Simulation summary

GaY$_2$Ag (Fm$\bar{3}$m, no. 225) by LDA → volume 21.9 Å³/atom
Pd2CuSn4 (R-3m), at 4 GPa by r2SCAN → lattice constant a 4.244 Å, lattice constant c 26.91 Å, density 8.915 g/cm³, mean distance to the nearest neighbour 2.638 Å, shortest distance from Sn to its first shell of neighbours 2.655 Å, longest distance from Sn to its first shell of neighbours 3.408 Å
Hf$_3$NbCN$_3$ (Pmmm, no. 47) by r²SCAN+SOC → volume 11.6 Å³/atom
PdAuAg (I4mm) by r2SCAN → resistivity times mean free path, ρλ (in the basal plane) 8.754 10⁻¹⁶ Ω m², resistivity times mean free path, ρλ (along c) 12.47 10⁻¹⁶ Ω m²